When indium scandium aluminum antimonide (InScAl2Sb4) (I-4, No. 82) is calculated with HISS, the calculated smallest valence-to-conduction band gap at the same k-point is 1.927 eV and the hole conductivity effective mass (directional harmonic mean) is 0.433 m_0.
We ran DFT-HSE06 on Ba2SrAg intermetallic (P4mm, No. 99) and found that its minimum optical phonon frequency ω_min at the Γ point (imaginary modes negative) is 35.45 cm⁻¹.
When AgAl5 intermetallic (Pmmm, No. 47) is calculated with DFT-r2SCAN (remark: without LO-TO splitting), the highest phonon wavenumber at q = 0 (without LO–TO splitting) is 325 cm⁻¹.
We ran PET-OMat-S+D3(BJ) (machine-learned potential) on HfZr2S4Se2 (P-3m1, No. 164) and found that its Hill shear modulus is 27.78 GPa, its Hill-averaged Young's modulus is 67.97 GPa, its elastic stiffness c11 is 127.6 GPa, its elastic stiffness c12 is 31.43 GPa, its elastic stiffness c13 is 10.17 GPa and its elastic stiffness c33 is 52.04 GPa.